First-principles data

Task: estimate the r2SCAN with HSE06 band edges result for the point defect Se_O in ordered Hf0.5Zr0.5O2 (Cmmm) (4j site coordinated to 2 Hf and 1 Zr atoms, average bond length 2.10 Å, growth conditions giving the lowest formation energy, with Se and O chemical potentials of -0.21 and -3.46 eV referenced to the elemental phases) (remark: an unsure finite-size correction; the host itself is unstable; the chemical potentials are unsure; not checked against measurements).
Answer: defect formation energy at the valence band maximum (q = +6) -8.26 eV

Q: What does r2SCAN+rVV10 with HSE06 band edges give for interstitial Ta in MgZnSe2 (P-4m2) (an ordered alloy, in the growth that favours it most, with chemical potentials relative to the elements of -0.11 eV for Ta) (remark: a lower state may be missing; not checked against measurements)?
A: The defect formation energy at the valence band maximum (q = +2) is 0.65 eV, the defect formation energy at the valence band maximum (q = +1) is 2.68 eV, the defect formation energy at the valence band maximum (q = 0) is 5.24 eV, the defect formation energy at the valence band maximum (q = -1) is 8.19 eV, the defect formation energy at the valence band maximum (q = -2) is 11.38 eV and the defect formation energy E^f for a mid-gap Fermi level is 3.59 eV.